First-principles data

| crystal | symmetry | system | method | remark | result |
|---|---|---|---|---|---|
| MgGa2SnAs4 | #121 | - | r2SCAN+rVV10 | - | formation energy per atom -0.4 eV atom⁻¹ |
| KAg3Cd2 | #63 | - | r2SCAN | - | bulk modulus B0 39 GPa |
| ZnIn2SnSb4 | #121 | temperature: 300, grain: 20 | Boltzmann equation in PET-MAD, on a structure that the potential relaxed and DFT didn't | without scattering by electrons | lattice thermal conductivity κb at 300 K from BTE calculations with an ML potential 11.77 W/(m·K); lattice thermal conductivity along [001] at 300 K obtained by solving the BTE with MLIP force constants 11.49 W/(m·K); κl,avg (grain size 20 nm, 300 K, MLIP-BTE) 2.15 W/(m·K) |
| BaMgTe2 | #62 | - | HSE06 with spin-orbit coupling | - | offset of the lowest direct bandgap above the fundamental bandgap (HSE06 hybrid functional with spin–orbit interaction) 0.00 eV; decrease in the HSE06 bandgap on including SOC 0.14 eV |